Calculated properties

formula	symmetry	functional	result
ZrVSb	I4/mmm	MGGAC	average DOS within approximately ±0.2 eV of the Fermi level 0.553 states/eV per atom
TaB3	C2/m	r2SCAN	ρ(300 K) 17.5 uOhm cm